rhombohedral dimolybdenum nitride (Mo2N) (space group R-3m), (11-20) surface plane, 5.8 Å slab
functional: PBE
density of states within about 0.2 eV of the Fermi level: 0.741 states/eV per atom

orthorhombic TiTa (space group Cmmm)
functional: PBE
density of states within about 0.2 eV of the Fermi level: 1.820 states/eV per atom
mean Fermi velocity: 3.463 10⁵ m/s